Formula  Space group  System  Functional  Result
potassium zinc selenide (K6ZnSe4)  P63mc, #186  1.5 GPa  PBE  hole eff. mass (directional harmonic avg.) 1.024 m0
scandium lutetium fluoride (ScLuF6)  P2/m, #10  -  PBE0  calculated E_g^dir 8.695 eV
sodium tin arsenide (NaSn2As2)  R-3m, #166  -0.75% (0001) biaxial strain  PBEsol  density of states within about 0.2 eV of the Fermi energy 0.311 states/eV per atom; strain energy 1.045 meV/atom; average of the two in-plane principal stresses (tension taken as positive) -0.849 GPa
InGa2AlO6  Cm  +1.5% biaxial strain in the (001) plane  PBEsol  cell volume per atom 11.4 Å3/atom